According to PBEsol, the (010) surface of BaAg2VS4 (I222) (10.5 Å film) has a surface energy per unit area of 0.24 J/m^2.
At the PET-MAD-S 1.6 (machine-learned potential) level, the (010) surface of CaKBrI2 (No. 11) (9.2 Å thick film) shows a surface energy per unit area of 0.22 J/m^2.
At the SOGGA level, the (100) surface of SrLi2GeS4 (No. 121) (9.8 Å thick film) (remark: doubtful: it includes the strain energy of another functional's geometry) shows a surface energy per unit area of 0.49 J/m^2.
At the r2SCAN level, the (10-10) surface of lanthanum indium oxide (LaInO3) (No. 194) (13.2 Å thick film) shows a surface energy per unit area of 0.80 J/m^2.